At the Boltzmann equation in the hybrid HSE06 level, AgVTeO6 (space group Cc) (temperature: 300) shows a κl,avg (HSE06, T = 300 K) of 1.37 W m⁻¹ K⁻¹, a lowest directional lattice thermal conductivity at 300 K from the Boltzmann transport equation with HSE06 of 1.21 W m⁻¹ K⁻¹, a max-to-min anisotropy ratio of the phonon thermal conductivity at 300 K from HSE06 BTE calculations of 1.22, a mean fractional phonon linewidth ⟨Γ/ω⟩ at T = 300 K from HSE06 of 3.9 % and a proportion of lattice thermal conductivity due to interband phonon tunnelling at 300 K (Boltzmann transport, HSE06) of 51.03 %.

According to DFT-r2SCAN, Fe8Sn (space group R-3) has a mass density of 8.27 g/cm³, an energy above the convex hull of competing phases of 26 meV per atom, a cohesive energy of 4.48 eV atom⁻¹ and a DOS at the Fermi level of 0.51 per eV per atom.

At the DFT-r2SCAN level, NbGaAl4 (space group P6322) shows an atomic volume of 16.0 Å3/atom.

According to r2SCAN+rVV10, HgP2 (space group Pna21) (temperature: 300) has a lattice thermal conductivity κL in the c direction at 300 K from the phonon BTE with the r2SCAN functional of 2.66 W m⁻¹ K⁻¹.

At the a learned potential, on a structure that the potential relaxed and DFT didn't level, W3Si5As (space group P4/nmm) shows a volume of the MLFF-optimized structure without DFT optimization of 14.11 Å3/atom, a MLFF formation energy E_form of the MLFF-optimised structure without DFT re-optimisation of -0.209 eV atom⁻¹ and an energy relative to competing phases from a machine-learning potential, on a geometry optimized with the potential but not with DFT of 58 meV per atom.

According to strained cells' stresses (r2SCAN+rVV10), RaBa2SrCe3ThAs8 (space group C2/m) (temperature: 600, bands: hse06, carriers: holes, doping: 19) has a longitudinal elastic constant supplied to AMSET of 105 GPa.

At the r2SCAN+rVV10 level, MgCdZn2Se4 (space group I-42m) shows a magnetization M of 0.00 μ_B/atom.

At the r2SCAN+U level, FeTi6SbO16 (space group Pmmm) shows an atomic volume of 10.6 Å3/atom.

According to phonons at Γ and the response to a field (r2SCAN+rVV10), BiCuS2 (space group Pnma) has a static dielectric constant εs (AMSET input) of 24.0 and an effective phonon energy for polar optical scattering of 23 meV.

According to DFT-r2SCAN, La4TiNb4O15 (space group R-3c) (wavelength: 633, thickness: 10) has a colour coordinate b* of 23, a chroma √(a*² + b*²) of 28, a solar absorptance αs (flat surface) of 61 %, a daylight transmittance at a film thickness of 10 nm of 81 %, a spectral width of the hyperbolic region of 0.00 eV and an absolute reflectance anisotropy between polarizations at 633 nm of 6 points.

At the DFT-r2SCAN level, CoNi3H6 (space group P1) shows a maximum atomic magnetic moment μ_max of 1.62 μ_B, a saturation magnetization of 0.00 T, a spin polarization ratio at the Fermi energy (absolute value) of 0.00 % and an E(lowest non-FM order) − E(FM) of -49 meV per magnetic atom.

According to DFT-r2SCAN, CaMgScN2 (space group P3m1) has a formation energy per atom of -1.26 eV atom⁻¹.

At the r2SCAN+D4 level, the (0001) surface of Lu3C2 (space group P-3m1) shows an electron work function of 3.61 eV.

At the r2SCAN, with independent particles level, BaRu4B4 (space group P42/n) shows a 193 nm k value of the film of 1.75, a film n at 193 nm of 1.53 and a thickness needed to block 193 nm light to OD 3 of 62 nm.

According to r2SCAN, for the best-conducting or the mean polarisation, CaHf3N4 (space group Pm-3m) has a lowest plasmon energy ħω_p (highest-conductivity or averaged polarization) of 2.45 eV.

At the DFT-r2SCAN level, TiFe3 (space group Fm-3m) shows a formation energy per atom of -0.12 eV atom⁻¹.

According to DFT-r2SCAN, GaSiPN4 (space group I212121) has an elastic shear modulus of 138 GPa and a Young's modulus of elasticity of 350 GPa.

At the DFT-r2SCAN level, Cu2ZnSiSe2S2 (space group C2) shows a magnetization M of 0.00 μ_B/atom.

At the HSE06+D3 level, Zn2SnSiP4 (space group I-4) shows a calculated minimum direct band gap of 2.12 eV, a calculated band gap including spin-orbit coupling of 1.96 eV, a mass density of 4.15 g/cm³ and an energy above the convex hull of competing phases of 7 meV per atom.

At the r2SCAN+U level, Ca2CuNi2V3O12 (space group Iba2) shows a bulk modulus K of 107 GPa.

At the PET-MAD, by classical dynamics level, MoSi2 (space group P6222) (temperature: 1600) shows an average coefficient of linear thermal expansion between 300 K and 1600 K from MD simulations using a universal machine-learning potential of 10.2 ppm/°C.

At the DFT-HSE06 level, MgSnAsP (space group R3m) shows a calculated bandgap of 0.00 eV.

At the DFT-r2SCAN level, the (10-11) surface of Hf5Ge3N (space group P63/mcm) shows a surface formation energy of 1.99 J/m2.

According to DFT-r2SCAN, Ir2Pt6BeSi3 (space group P-4m2) has an atomic volume of 14.7 Å3/atom.

According to r2SCAN+rVV10, AlN (space group Fm-3m) has a r2SCAN-BTE κl ∥ a at 300 K of 79.38 W m⁻¹ K⁻¹, a κph(300 K) parallel to b from the Peierls–Boltzmann equation at the r²SCAN level of 79.38 W m⁻¹ K⁻¹, a lattice thermal conductivity κL in the c direction at 300 K from the phonon BTE with the r2SCAN functional of 79.38 W m⁻¹ K⁻¹, a cutoff MFP giving half of the total lattice thermal conductivity at 300 K by the BTE with the r2SCAN meta-GGA of 67.9 nm, an average lattice thermal conductivity κL at 300 K without isotope scattering (Boltzmann transport equation, r2SCAN) of 79.43 W m⁻¹ K⁻¹ and a τ_4ph⁻¹/τ_tot⁻¹ for heat-carrying modes (r2SCAN-BTE, T = 300 K) of 5.5 %. As measured, AlN (P63mc) has a thermal conductivity of 170 W/(m K) (packaging ceramic) and a thermal conductivity of 2.5 W/(cm K), or 250 W/(m K) (single crystal, 300 K, grown by sublimation).

According to DFT-r2SCAN, Cu4Cd2Zn (space group R-3) has a formation energy per atom of -0.01 eV atom⁻¹.

According to r2SCAN+rVV10, from the Fermi surface, Cu4S5 (space group I-42m) has a ⟨ωp⟩ of 2.15 eV.

At the DFT-r2SCAN level, the Re2C (20-21) surface (space group P63/mmc) shows a surface formation energy of 3.86 J/m2.

At the phonons at Γ and the response to a field (r2SCAN) level, NbFeSb (space group F-43m) shows a static dielectric constant εs (AMSET input) of 40.9 and an effective phonon energy for polar optical scattering of 44 meV.

At the DD-r2SCANH with spin-orbit coupling level, MgAl2GeN4 (space group Pmn21) shows a calculated bandgap of 5.76 eV.

At the r2SCAN+U level, Ni2(PO4)F (space group P21/c) shows an atomic volume of 10.8 Å3/atom.

At the DFT-r2SCAN level, Li3PtGaGe (space group P3m1) shows an atomic volume of 14.1 Å3/atom.